Calculated properties

Calculations on tetragonal ZrTiAg(110) (P4/nmm) (thickness t = 9.8 Å) with PBEsol+DMFT yield a largest lasting moment of a d shell in the paramagnet of 0.400 μB, a largest instantaneous moment of a d shell of 1.719 μB and a mass enhancement of the quasiparticles of 1.152. Calculations on VOF2 (P21/c) with PBEsol+DMFT yield a largest lasting moment of a d shell in the paramagnet of 1.049 μB and a largest instantaneous moment of a d shell of 1.554 μB. Calculations on a (110)-oriented slab of Mg₂Sc₂MnS₆ (about 10 Å thick, orientation given in the ordered crystal's axes, with tellurium in place of the outermost sulfur) with PBEsol+DMFT yield a largest lasting moment of a d shell in the paramagnet of 4.747 μB and a largest instantaneous moment of a d shell of 4.775 μB. With PBEsol+DMFT, we obtain for hexagonal MnPtGe(11-20) (P-6m2) (thickness t = 8.5 Å) a largest lasting moment of a d shell in the paramagnet of 3.746 μB and a largest instantaneous moment of a d shell of 3.866 μB. With PBEsol+DMFT, we obtain for an iridium-on-cobalt substitution (site 1 of 3) in rhombohedral Co₆Pd (R-3m) (16.7% Ir doping) a largest lasting moment of a d shell in the paramagnet of 1.159 μB and a largest instantaneous moment of a d shell of 1.743 μB. Calculations on a magnesium-on-nickel substitution (site 1 of 2) in rhombohedral SrNi₄O₈ (R-3m) (6.25% Mg doping) with PBEsol+DMFT yield a largest lasting moment of a d shell in the paramagnet of 1.647 μB and a largest instantaneous moment of a d shell of 1.750 μB. With PBEsol+DMFT, we obtain for Ba2CrO3F (P4/nmm) a largest lasting moment of a d shell in the paramagnet of 2.905 μB and a largest instantaneous moment of a d shell of 3.043 μB. With PBEsol+DMFT, we obtain for a (0001) film of VCo3 (about 14 Å thick, with Fe for the outermost Co) a largest lasting moment of a d shell in the paramagnet of 1.298 μB, a largest instantaneous moment of a d shell of 2.161 μB and a mass enhancement of the quasiparticles of 2.141. With PBEsol+DMFT, we obtain for a phosphorus-on-sulfur substitution (5-fold site) in orthorhombic MnSbS₂Cl (Pnma) (substitution level 1/16) (remark: not the ground state) a largest lasting moment of a d shell in the paramagnet of 4.818 μB and a largest instantaneous moment of a d shell of 4.837 μB. Calculations on tetragonal ScV₂ (I4/mmm) with PBEsol+DMFT yield a largest lasting moment of a d shell in the paramagnet of 0.225 μB, a largest instantaneous moment of a d shell of 1.953 μB and a mass enhancement of the quasiparticles of 1.268. Calculations on cubic Sr₃Nb₄O₁₂ (Im-3) with PBEsol+DMFT yield a largest lasting moment of a d shell in the paramagnet of 0.117 μB and a largest instantaneous moment of a d shell of 1.419 μB. With PBEsol+DMFT, we obtain for monoclinic TaMoSe₄ (Pm) a largest lasting moment of a d shell in the paramagnet of 0.182 μB, a largest instantaneous moment of a d shell of 1.778 μB and a mass enhancement of the quasiparticles of 1.085. With PBEsol+DMFT, we obtain for cubic NbCo₄Cu (F-43m) a largest lasting moment of a d shell in the paramagnet of 0.446 μB and a largest instantaneous moment of a d shell of 1.758 μB. With PBEsol+DMFT, we obtain for V substituting for Mn in MnIr7 (I4/mmm) (1 in 4) a largest lasting moment of a d shell in the paramagnet of 3.281 μB and a largest instantaneous moment of a d shell of 3.533 μB. Calculations on a zinc-on-vanadium substitution in orthorhombic MgVO₃ (Cmcm) (25% Zn doping) with PBEsol+DMFT yield a largest lasting moment of a d shell in the paramagnet of 1.016 μB and a largest instantaneous moment of a d shell of 1.634 μB. With PBEsol+DMFT, we obtain for a phosphorus-on-carbon substitution in hexagonal YMnC₂ (P6₃/mmc) (substitution level 1/16) a largest lasting moment of a d shell in the paramagnet of 2.384 μB and a largest instantaneous moment of a d shell of 2.865 μB. With PBEsol+DMFT, we obtain for orthorhombic VNbO₄ (Pmma) a largest lasting moment of a d shell in the paramagnet of 1.545 μB and a largest instantaneous moment of a d shell of 2.013 μB. Calculations on Na substituting for Mn (next to 3 Al and 9 Mn) in γ2-Mn5Al8 (R3m) (1 in 10) with PBEsol+DMFT yield a largest lasting moment of a d shell in the paramagnet of 2.825 μB and a largest instantaneous moment of a d shell of 3.142 μB. Calculations on a rhenium-on-manganese substitution in tetragonal MnNi₅Sb (P4/mmm) (substitution level 1/4) with PBEsol+DMFT yield a largest lasting moment of a d shell in the paramagnet of 3.553 μB and a largest instantaneous moment of a d shell of 3.703 μB. Calculations on Rb2CoSe2 (Ibam) with PBEsol+DMFT (remark: not the ground state) yield a largest lasting moment of a d shell in the paramagnet of 2.844 μB and a largest instantaneous moment of a d shell of 2.877 μB. With PBEsol+DMFT, we obtain for orthorhombic Nb₂WSi₆ (C222) a largest lasting moment of a d shell in the paramagnet of 0.035 μB and a largest instantaneous moment of a d shell of 1.708 μB. Calculations on tetragonal MnCu₃Al₄ (P4/mmm) with PBEsol+DMFT yield a largest lasting moment of a d shell in the paramagnet of 2.523 μB and a largest instantaneous moment of a d shell of 2.916 μB. With PBEsol+DMFT, we obtain for the (110) surface of Co3Cu (P4/mmm) (3.5 Å film) a largest lasting moment of a d shell in the paramagnet of 1.286 μB, a largest instantaneous moment of a d shell of 1.765 μB and a mass enhancement of the quasiparticles of 3.908. With PBEsol+DMFT, we obtain for a nitrogen-on-sulfur substitution (5-fold site) in tetragonal RhCo₈S₈ (I4/mmm) (substitution level 1/16) a largest lasting moment of a d shell in the paramagnet of 0.186 μB and a largest instantaneous moment of a d shell of 1.506 μB. With PBEsol+DMFT, we obtain for a phosphorus-on-sulfur substitution (next to 3 In and 1 Mg) in rhombohedral MgMnIn₄S₈ (R3m) (substitution level 1/16) (remark: not the ground state) a largest lasting moment of a d shell in the paramagnet of 4.722 μB and a largest instantaneous moment of a d shell of 4.752 μB. With PBEsol+DMFT, we obtain for BaCuCrS3 (P21/m) a largest lasting moment of a d shell in the paramagnet of 3.121 μB and a largest instantaneous moment of a d shell of 3.320 μB. With PBEsol+DMFT, we obtain for hexagonal CoIn₈(10-10) (P-62m) (thickness t = 6.7 Å) a largest lasting moment of a d shell in the paramagnet of 0.432 μB, a largest instantaneous moment of a d shell of 1.442 μB and a mass enhancement of the quasiparticles of 1.295. Calculations on a zinc-on-copper substitution in tetragonal CoCuIn₂ (P4/mmm) (substitution level 1/8) with PBEsol+DMFT yield a largest lasting moment of a d shell in the paramagnet of 0.502 μB and a largest instantaneous moment of a d shell of 1.418 μB. Calculations on Mn2Fe3Co2 (C2/m) with PBEsol+DMFT yield a largest lasting moment of a d shell in the paramagnet of 3.197 μB and a largest instantaneous moment of a d shell of 3.458 μB. Calculations on a zinc-on-chromium substitution in a sheet of CrPS₃Te (substitution level 1/6) with PBEsol+DMFT yield a largest lasting moment of a d shell in the paramagnet of 3.139 μB and a largest instantaneous moment of a d shell of 3.360 μB. Calculations on triclinic Cu₃Nb₂O₈ (P-1) with PBEsol+DMFT (remark: not the ground state; doubtful: the run may have ended in a false, metastable or unconverged electronic or spin state) yield a largest lasting moment of a d shell in the paramagnet of 0.926 μB. With PBEsol+DMFT, we obtain for tetragonal MgTaRh₂ (I4/mmm) a largest lasting moment of a d shell in the paramagnet of 0.048 μB, a largest instantaneous moment of a d shell of 1.175 μB and a mass enhancement of the quasiparticles of 1.056.